DFT results

SG4 gives chalcopyrite-type CuPN₂ (under uniaxial strain of +2.25% in the [110] direction) a volume of 10 Å³/atom.